Simulation summary

We ran HSE06 on Br₂NbSe [C2/m] and found that its computed min. direct gap is 1.71 eV. When Ni₂SSe₃ [P2₁] is calculated with HSE06, the computed min. direct gap is 1.13 eV. We ran HSEsol on AuCl₆CuRb₂ [C2/m] and found that its computed min. direct gap is 1.62 eV, its calculated density is 3.66 g/cm^3 and its energy relative to the most stable decomposition products is 39 meV per atom. We ran HSE06 on RbBa2Nb3O10 [Amm2] and found that its computed min. direct gap is 3.23 eV. We ran PBE on Lu₂O₆U [P4₂/mnm] and found that its computed min. direct gap is 2.06 eV. When perovskite FeTiO3 [Pnma] is calculated with r2SCANh, the computed min. direct gap is 0.99 eV and the calculated density is 5.11 g/cm^3. In the lab, FeTiO3 (ilmenite, R-3) shows a density of 4.788 g/cm³. We ran HSE06 on BBaLiO₇Si₂ [C2] and found that its computed min. direct gap is 7.85 eV. We ran r2SCAN+D4 on F₇ISi [P1̄] and found that its computed min. direct gap is 2.27 eV. When Li2BeP4O12 [C2221] is calculated with HSE06, the computed min. direct gap is 7.32 eV, the calculated density is 2.22 g/cm^3 and the energy relative to the most stable decomposition products is 101 meV per atom. When CsDyTe₃Zn [Cmcm] is calculated with HSE06 (remark: 4f levels left out), the computed min. direct gap is 2.11 eV. In experiments on it, the band gap is 2.12 eV (orthorhombic, approximate). When Cs₂GaInTe₄ [I4̄2m] is calculated with HSE06, the computed min. direct gap is 2.30 eV. When BrClOSe [P1̄] is calculated with HSE06, the computed min. direct gap is 3.56 eV.